DFT results

compound; space group; case; method; remark; result
TlCdInBr6; P312; -; HSE06; -; calculated minimum direct band gap 3.491 eV
triclinic CaGe2O5; -; substitutional Ga impurity at the Ge site (Ga_Ge) (site 1 of 3), 1 in 8; r2SCAN; -; "total spin magnetic moment of the cell 1 μ_B; maximum local spin moment 0.291 μ_B"
In3Al4As5Sb2; Cm, no. 8; neutral Al on the Sb site (Al_Sb) (next to 3 Al and 1 In), 42-atom cell, from the pure elements; LDA; doubtful: it includes the strain energy of another functional's geometry; E_form 2.29 eV
α-PbO2-type germanium oxide; -; substitutional Au impurity at the Ge site (Au_Ge), 1 in 16; TM; -; calculated energy separation between the highest filled and lowest empty states 0.703 eV
Ti2GeN; R-3m; neutral N vacancy, 28-atom cell; GAM; -; D(E) averaged from about 0.4 eV below to about 0.4 eV above E_F 0.731 states/eV per atom
SrHfV2O8; C2/m, no. 12; substitutional N impurity at the O site (N_O) (site 2 of 3), 1 in 32; r2SCAN+rVV10; doubtful: it includes the strain energy of another functional's geometry; ΔE_sub 5.31 eV
NbRuCo4; F-43m, no. 216; -; r2SCAN+rVV10; -; "D(E) averaged from about 0.4 eV below to about 0.4 eV above E_F 0.940 states/eV per atom; spin polarisation in the vicinity of the Fermi level -48.16 %; maximum local spin moment 1.877 μ_B"
Pt4PdZn5 (110); P4/mmm, no. 123; 6.0 Å film; LDA; doubtful: it includes the strain energy of another functional's geometry; specific surface energy 2.08 J m⁻²